Simulation summary

compound & symmetry & theory & formation energy from the elements [eV/atom] \\
\hline
Ca8Ge7VO24 & P-1, No. 2 & r2SCANh & -2.6 \\